Computed values

Formula	Symmetry	Functional	Volume [Å³/atom]
NbW	Fd-3m	LDA	16.2